At the r2SCAN level, interstitial Si in TaGe (space group P213) shows an interstitial silicon binding energy of -2.48 eV, an excess volume of the cell with one added Si atom over the pristine cell of 13.3 Å3 and a net cell magnetic moment change ΔM for one added Si atom of 0.00 Bohr magnetons.
According to r2SCAN, silicon at an interstitial site (Siᵢ) in MgZr₄N₅ (space group I4/m) (remark: with one N atom pushed out of its site) has an interstitial silicon binding energy of -7.17 eV and an excess volume of the cell with one added Si atom over the pristine cell of 23.5 Å3.
At the r2SCAN level, interstitial Si in YRuO3 (space group Pnma) (remark: with the framework broken) shows an interstitial silicon binding energy of -0.24 eV.
According to r2SCAN, interstitial Si in V3Ga2C (space group P4132) (remark: with one C atom pushed out of its site) has an interstitial silicon binding energy of -4.83 eV and an excess volume of the cell with one added Si atom over the pristine cell of 22.4 Å3.
At the r2SCAN level, silicon at an interstitial site (Siᵢ) in Ta₃Al₂N (space group P4₁32) (remark: with one N atom pushed out of its site) shows an interstitial silicon binding energy of -4.79 eV and an excess volume of the cell with one added Si atom over the pristine cell of 24.1 Å3.
According to r2SCAN, silicon at an interstitial site (Siᵢ) in CoAl₄ (space group Cmmm) (remark: with one Al atom pushed out of its site, with the framework broken) has an interstitial silicon binding energy of -0.64 eV.
According to r2SCAN, silicon at an interstitial site (Siᵢ) in dinickel nitride (space group P4/mmm) has an interstitial silicon binding energy of -1.42 eV, an excess volume of the cell with one added Si atom over the pristine cell of 10.2 Å3 and a net cell magnetic moment change ΔM for one added Si atom of 0.00 Bohr magnetons.
According to r2SCAN, silicon at an interstitial site (Siᵢ) in trinickel boride (space group Pnma) (remark: with one B atom pushed out of its site, with the framework broken) has an interstitial silicon binding energy of -0.64 eV.
At the r2SCAN level, silicon at an interstitial site (Siᵢ) in CaCu₆O₈ (space group Fm-3m) shows an interstitial silicon binding energy of 5.65 eV, an excess volume of the cell with one added Si atom over the pristine cell of 43.4 Å3 and a net cell magnetic moment change ΔM for one added Si atom of -1.63 Bohr magnetons.
At the r2SCAN level, silicon at an interstitial site (Siᵢ) in La₄Pd₃Sn (space group Pmm2) (remark: with one Pd atom pushed out of its site, with the framework broken) shows an interstitial silicon binding energy of 0.48 eV.
According to r2SCAN, silicon at an interstitial site (Siᵢ) in Zr₂TaC₃ (space group I4/mmm) has an interstitial silicon binding energy of -5.11 eV, an excess volume of the cell with one added Si atom over the pristine cell of 17.9 Å3 and a net cell magnetic moment change ΔM for one added Si atom of 0.00 Bohr magnetons.
At the r2SCAN level, silicon at an interstitial site (Siᵢ) in RbFe₂P₂ (space group I4/mmm) (remark: may include the filling of a band) shows an interstitial silicon binding energy of -2.55 eV.
According to r2SCAN, interstitial Si in Hf2AuN (space group P63/mmc) has an interstitial silicon binding energy of 1.04 eV, an excess volume of the cell with one added Si atom over the pristine cell of 9.3 Å3 and a net cell magnetic moment change ΔM for one added Si atom of 0.00 Bohr magnetons.
According to r2SCAN, silicon at an interstitial site (Siᵢ) in Ta₃AlC (space group Cmcm) (remark: with one C atom pushed out of its site, with the framework broken) has an interstitial silicon binding energy of -3.83 eV.
According to r2SCAN, interstitial Si in Hf3Zn3N (space group Fd-3m) (remark: with the framework broken) has an interstitial silicon binding energy of -2.42 eV.
According to r2SCAN, interstitial Si in Li5Sr2Pd5 (space group Pmmm) (remark: with one Li atom pushed out of its site, with the framework broken) has an interstitial silicon binding energy of 0.87 eV.
At the r2SCAN level, silicon at an interstitial site (Siᵢ) in WCo₇ (space group P-6m2) (remark: with one W atom pushed out of its site, with the framework broken) shows an interstitial silicon binding energy of -0.94 eV.
According to r2SCAN, interstitial silicon (Siᵢ) in Zr₄SiC₃ (space group P6₃/mmc) (remark: with the framework broken) has an interstitial silicon binding energy of 0.20 eV.
At the r2SCAN level, silicon at an interstitial site (Siᵢ) in Ba₂Nb₅O₉ (space group P4/mmm) shows an interstitial silicon binding energy of -5.48 eV, an excess volume of the cell with one added Si atom over the pristine cell of 31.6 Å3 and a net cell magnetic moment change ΔM for one added Si atom of 1.02 Bohr magnetons.
At the r2SCAN level, interstitial silicon (Siᵢ) in β-silicon nitride shows an interstitial silicon binding energy of -7.08 eV and a net cell magnetic moment change ΔM for one added Si atom of 0.00 Bohr magnetons.
At the r2SCAN level, interstitial silicon (Siᵢ) in FeB-type titanium monosilicide shows an interstitial silicon binding energy of -3.76 eV, an excess volume of the cell with one added Si atom over the pristine cell of 17.5 Å3 and a net cell magnetic moment change ΔM for one added Si atom of 0.00 Bohr magnetons.
At the r2SCAN level, silicon at an interstitial site (Siᵢ) in D03-ordered Fe₃Co (remark: sensitive to the k-mesh, with the framework broken) shows an interstitial silicon binding energy of -3.89 eV.